Simulation summary

At the optPBE-vdW level, the (0 1 0) monoclinic Ba₂GeNAs surface (P2₁/m) (6.3 Å thick) (remark: doubtful: it includes the strain energy of another functional's geometry) shows an E_surf of 0.5 J/m^2.

According to MACE-MPA-0 (machine-learned potential), the (110) surface of Zr4Ta2C5 (C2/m) (9.3 Å film) has an E_surf of 2.5 J/m^2.

At the r2SCAN level, the (1 1 0) tetragonal CaSc₄Zn₅ surface (P4/mmm) (4.7 Å thick) shows an E_surf of 1.3 J/m^2.

According to WC, the (0 1 0) orthorhombic Au₆CuAl₂ surface (Fmmm) (11.2 Å thick) (remark: doubtful: it includes the strain energy of another functional's geometry) has an E_surf of 0.9 J/m^2.